Calculated properties

NbW4 (I4/mmm) was studied in GGA-PBEsol, where its theoretical E_gap equals 0.00 eV.
KNb3O10Sr2 (P4/mmm) was studied in DD-RSH-CAM, where its theoretical E_gap equals 4.23 eV.
Within r²SCAN, Ba2GeSiZn2 (P-6m2) (on the lattice of Ba2Zn2SiSn) is found to have a theoretical E_gap of 0.00 eV.
Within DD-RSH-CAM, Cs2SeI4 (I4/mmm) (+3% biaxial strain in the (001) plane) is found to have a theoretical E_gap of 3.71 eV.
Within HSE, K3NbO4 (Imm2) is found to have a theoretical E_gap of 4.24 eV.
Au3H3La3P2Sb (R3) was studied in HSE, where its theoretical E_gap equals 0.55 eV.
Within r²SCAN, As2Ga7Sb5 (R3m) is found to have a theoretical E_gap of 0.00 eV.
In2H2IBr3 (P3m1) (on the lattice of Sc2H2IBr3) was studied in optB88-vdW, where its theoretical E_gap equals 0.00 eV.
H6Rb3Rh (Fm-3m) (-1.6% uniaxial strain along [110]) was studied in HISS+SOC, where its theoretical E_gap equals 5.16 eV.
Zr3MoC2N2 (P-6m2) was studied in rev-vdW-DF2, where its theoretical E_gap equals 0.00 eV.
AuCd2InS4 (I-42m) was studied in HSE, where its theoretical E_gap equals 1.13 eV.
AuBr2Cs3 (Immm) was studied in HISS+SOC, where its theoretical E_gap equals 3.75 eV.